First-principles data

InGaSeTe (Pbcm) by GGA-PBEsol -> energy relative to the Ima2 order 0.241 meV/atom